Calculated properties

Ge₂SiC [#187] by DFT-LDA => frequency of the lowest Γ-point optical mode (negative values denote imaginary frequencies) -207.2 1/cm
Hf₃SiO₈ [#10], P = 3 GPa by mBJ => directionally averaged hole effective mass (harmonic mean) 2.411 m0
NbRu2Co [P4/mmm] by GGA-PBE => elastic constant C13 212.6 GPa, elastic constant C33 349.1 GPa, elastic constant C44 170.0 GPa, VRH Poisson's ratio 0.297, speed of sound (longitudinal, polycrystalline) 6.282 km s⁻¹, shear sound speed (polycrystalline) 3.374 km s⁻¹
Ga₆N₅P [#8] by GFN1-xTB (tight binding) => atomic volume 14.5 A^3/atom
niobium dioxide [#60] by r²SCAN => DOS within ~0.4 eV of E_F 0.527 states/eV per atom
W4S4Se3Te [Pm] by r2SCAN+rVV10 => atomic volume 20.1 A^3/atom
CuH4BiO4 [P2/m] by MACE-MPA-0 (machine-learned potential) (remark: doubtful: it includes the strain energy of another functional's geometry) => E_f -0.96 eV per atom
ordered InTe₀.₅S₀.₅ [#69] by GGA-PBEsol => atomic volume 27.8 A^3/atom
copper(II) sulfide [#186] by GGA-PBE => DOS within ~0.2 eV of E_F 0.817 states/eV per atom, average Fermi velocity 4.122 10⁵ m/s, polycrystalline shear modulus in the Voigt-Reuss-Hill approximation 14.56 GPa, Hill-averaged Young's modulus 41.04 GPa, elastic constant C11 85.32 GPa, elastic constant C12 66.08 GPa
CuNiRh₂ [#8], uniaxial [100] strain of +1.5% by DFT-LDA => cell parameter a 9.538 Å, lattice parameter b 2.614 Å, c-axis length 4.385 Å, density 11.29 g/cm^3, average nearest-neighbor distance 2.535 Å, minimum distance from Cu to its nearest neighbors 2.545 Å
ordered Ge₀.₃₇₅Si₀.₆₂₅ [#156] by LAK => E_f 0.05 eV per atom
InBP₂ [#160] by PET-OMAD-S (machine-learned potential) => elastic constant C44 44.39 GPa, VRH Poisson's ratio 0.285, H_V (empirical estimate) 6.654 GPa, speed of sound (longitudinal, polycrystalline) 5.784 km s⁻¹, shear sound speed (polycrystalline) 3.170 km s⁻¹, Debye temperature (elastic) 403.3 K